Simulation summary

r²SCAN with HSE06 band edges run on Al7BN8 [Cm], Zr on B's site, an ordered alloy (remark: such peaks were too low in GaN; this method missed its lab check on levels) finished: luminescence band maximum for radiative capture of a hole by the defect with charge 0 = 3.42 eV